Compound, System, Method, Remark, Result
non-crystalline Si3N4 with surface concentrations [NH2] = 4.3 nm⁻² and [NH] = 4.3 nm⁻², "etch step (*N)2(*NH)Si(NH2) + HF(g) + H2O(g) → (*N)(*NH)SiF(NH2) + *NH + H2O(g) (HF breaking the Si-N back bond (to *N), with H2O as the proton's relay), at the Si that starts bonded to N at 1.71, N at 1.71, N at 1.81 and N at 1.85 Å, whose 1.81 Å bond breaks, 1.16 nm² cell", HSE06-D3(BJ)//r2SCAN+rVV10, "not checked against measurements; one patch of a glass that a learned potential made; one site of one small amorphous model; the surface is metastable, as it has a lower form", total binding energy of the two coadsorbed reactants relative to the free molecules and surface (negative if bound) -1.69 eV; reaction energy from separated reactants to separated products at the most favorable site found -2.14 eV
α-quartz SiO2(0001) with 9.7 F per nm², "etch step (*O)2SiF2 + HF(g) + H2O(g) → (*O)SiF3 + *OH + H2O(g) (HF breaking the Si-O back bond, with H2O as the proton's relay), 1.44 nm² cell", HSE06-D3(BJ)//r2SCAN+rVV10, not checked against measurements, total binding energy of the two coadsorbed reactants relative to the free molecules and surface (negative if bound) -0.72 eV; reaction energy from separated reactants to separated products at the most favorable site found -0.28 eV; reaction energy from separated reactants to adsorbed products -0.48 eV